ZrVB4 (space group P6/mmm), Hf substituting for Zr, 1 in 4 by DFT-r2SCAN → reflectivity at 589 nm 52.78 %, refractive index at a wavelength of 589 nm 2.638, refractive index at a wavelength of 193 nm 1.887, imaginary part of the refractive index at 193 nm 1.805
rock-salt CdTe (space group Fm-3m) by DFT-r2SCAN → reflectivity at 589 nm 38.31 %, refractive index at a wavelength of 589 nm 4.120, imaginary part of the refractive index at 589 nm 0.707, refractive index at a wavelength of 193 nm 1.113 [experiment: CdTe (zincblende, F-43m): refractive index 2.7 (298 K)]
SrPd3Ga (space group P4/nmm) by DFT-r2SCAN → reflectivity at 589 nm 59.79 %, refractive index at a wavelength of 589 nm 1.971, refractive index at a wavelength of 193 nm 0.963, imaginary part of the refractive index at 193 nm 1.168
TaMoCN (space group P-3m1) by DFT-PBEsol → reflectivity at 589 nm 55.32 %, refractive index at a wavelength of 589 nm 3.603, imaginary part of the refractive index at 589 nm 3.327, refractive index at a wavelength of 193 nm 2.203, imaginary part of the refractive index at 193 nm 1.969
HNTi (space group P4/nmm) by DFT-PBEsol → reflectivity at 589 nm 45.16 %, refractive index at a wavelength of 589 nm 4.440, imaginary part of the refractive index at 589 nm 1.671, refractive index at a wavelength of 193 nm 2.198, imaginary part of the refractive index at 193 nm 2.115
SiO2 (space group P1), Be substituting for Si (site 2 of 4), 1 in 8 by DFT-r2SCAN → reflectivity at 589 nm 2.627 %, refractive index at a wavelength of 589 nm 1.298, imaginary part of the refractive index at 589 nm 0.227, refractive index at a wavelength of 193 nm 1.479, imaginary part of the refractive index at 193 nm 0.015
AlFeMnTi (space group F-43m) by BEEF-vdW (remark: doubtful) → reflectivity at 589 nm 57.88 %, refractive index at a wavelength of 589 nm 4.072, imaginary part of the refractive index at 589 nm 3.597, refractive index at a wavelength of 193 nm 1.696, imaginary part of the refractive index at 193 nm 1.738
CdPbSe₃Sn (space group C2) by DFT-PBEsol (remark: doubtful: it relaxed to a cell whose proportions differ from the given one's by over 8%) → reflectivity at 589 nm 55.44 %, refractive index at a wavelength of 589 nm 4.859, imaginary part of the refractive index at 589 nm 3.049, refractive index at a wavelength of 193 nm 1.162, imaginary part of the refractive index at 193 nm 1.740